Within MACE-MPA-0 (machine-learned potential), GaAlBAs3 (space group No. 44) is found to have a lowest zone-center optical phonon frequency (negative if imaginary) of 75.26 cm⁻¹. Hf2ZrCN2 (space group No. 71) was studied in PET-OMat-S (machine-learned potential), where its lowest zone-center optical phonon frequency (negative if imaginary) equals 131.5 cm⁻¹. Within PET-MAD-S 1.6 (machine-learned potential), TaWMo4Al2 (space group No. 166) is found to have a lowest zone-center optical phonon frequency (negative if imaginary) of 90.15 cm⁻¹. Within PET-OMat-S (machine-learned potential), La3FeAl3Si2 (space group No. 189) is found to have a lowest zone-center optical phonon frequency (negative if imaginary) of 99.00 cm⁻¹. Zr4NiCu (space group No. 124) was studied in EAM (force field), where its lowest zone-center optical phonon frequency (negative if imaginary) equals 92.96 cm⁻¹. Within PET-OMat-S (machine-learned potential), CrIrCo2 (space group No. 63) is found to have a lowest zone-center optical phonon frequency (negative if imaginary) of 90.68 cm⁻¹. Within DFT (PBEsol), NiZn13 (space group No. 12) is found to have a lowest zone-center optical phonon frequency (negative if imaginary) of 48.79 cm⁻¹. Within DFT (PBEsol), HfCoAl2 (space group No. 63) is found to have a lowest zone-center optical phonon frequency (negative if imaginary) of 101.5 cm⁻¹. Pb5CdS6 (space group No. 12) was studied in DFT (PBEsol), where its lowest zone-center optical phonon frequency (negative if imaginary) equals 47.93 cm⁻¹. Pt4AgZn5 (space group No. 123) was studied in PET-OMAD-S (machine-learned potential), where its lowest zone-center optical phonon frequency (negative if imaginary) equals 37.01 cm⁻¹. Within PET-OMAD-S (machine-learned potential), CdSbP (space group C2) is found to have a lowest zone-center optical phonon frequency (negative if imaginary) of 46.36 cm⁻¹. Within DFT (PBEsol), Ta5W4Mo (space group P4/mmm) is found to have a lowest zone-center optical phonon frequency (negative if imaginary) of 42.20 cm⁻¹. ordered Mg0.5Cd0.25Zn0.25Se (space group No. 121) was studied in DFT (PBEsol), where its lowest zone-center optical phonon frequency (negative if imaginary) equals 59.53 cm⁻¹. Au3Cu2 (space group No. 12) was studied in EAM (force field), where its lowest zone-center optical phonon frequency (negative if imaginary) equals 84.95 cm⁻¹. CoPt2Cu (space group No. 123) was studied in DFT (PBEsol), where its lowest zone-center optical phonon frequency (negative if imaginary) equals 87.74 cm⁻¹. ScRuNiZn (space group No. 216) was studied in DFT (PBEsol), where its lowest zone-center optical phonon frequency (negative if imaginary) equals 159.7 cm⁻¹.